Crystal & Space group & Theory & Energy of formation [eV/atom] \\
\hline
VCl5 & P-1 & r2SCAN+rVV10 & -1.28 \\
Al3Ni2Mg & P4/mmm, #123 & r2SCAN & -0.43 \\
Ir7Sn4B3 & P63/m & r2SCAN & -0.30 \\
Al2CaSi2 & P-3m1, #164 & r2SCAN & -0.36 \\
ordered Ta0.5Nb1.5Ni & Fmm2, #42 & r2SCAN & -0.19 \\
In2YSr & P4/mmm, #123 & r2SCAN & -0.57 \\
IrMgBa & P4/nmm, #129 & r2SCAN & -0.25 \\
Mg3Ni5O8 & R-3m & r2SCAN+U & -1.92 \\
Cr2YTmO8 & F222, #22 & r2SCAN+U & -2.81 \\
ordered Ba0.5Sr0.5Cl2 & R-3m, #166 & r2SCAN+rVV10 & -2.96 \\
AlAuS2 & Cc, #9 & r2SCAN & -0.79 \\
C13H14O3S & P-1 & r2SCAN+rVV10 & -0.24 \\